DFT results

DFT (r2SCAN) run on TiAg2Al (Fm-3m) finished: electronic DOS in a window of about ±0.2 eV centered on the Fermi energy = 0.495 states/eV per atom, ⟨v_F⟩ = 4.499 10⁵ m/s
hybrid DFT (HSE06) run on SrNa2SiSSe3 (Cm) finished: average electron effective mass = 0.24 m_e
WC run on ScAlSi (Cmcm) finished: average volume per atom = 17.0 Å³ per atom
PET-MAD-S 1.6 (machine-learned potential) run on RuCu8 (I4/mmm), pressure: 6 GPa finished: wavenumber of the lowest-lying optical phonon at the Brillouin zone centre (negative if imaginary) = 141.9 cm^-1
SevenNet-0 (machine-learned potential) run on CdGe2O5 (C2/c) finished: ΔH_f = -1.55 eV/atom
hybrid DFT (HSE06) run on AlGe2Sb (I-42d), +1.6% biaxial strain in the (001) plane, other dimensions held finished: calculated minimum direct band gap = 0.629 eV, strain energy per atom = 5.596 meV/atom, average in-plane normal stress (+ tensile, − compressive) = 2.044 GPa
SevenNet-l3i5 (machine-learned potential) run on Ti2C (P-3m1) finished: wavenumber of the lowest-lying optical phonon at the Brillouin zone centre (negative if imaginary) = 224.5 cm^-1
PET-OMat-S (machine-learned potential) run on Sc2Ta3TiFe6 (I4mm) finished: bulk modulus B_0 = 168 GPa
PET-OMat-S (machine-learned potential) run on CuCoP (P4/nmm) (remark: doubtful: the cell is unstable against strain in DFT) finished: bulk modulus B_0 = 156 GPa
DFT (PBEsol) run on Ca3PBr3 (Pm-3m) finished: low-frequency dielectric constant = 11.4
hybrid DFT (HSE06) run on B19 WIr, (100) biaxial strain, ε = +1.5% finished: electronic DOS in a window of about ±0.2 eV centered on the Fermi energy = 0.501 states/eV per atom, ⟨v_F⟩ = 6.180 10⁵ m/s, strain energy per atom = 14.20 meV/atom, average in-plane normal stress (+ tensile, − compressive) = 9.611 GPa
mBJ run on CaPbF6 (R-3) (remark: doubtful) finished: harmonic mean of the directional hole effective masses = 7.418 m_e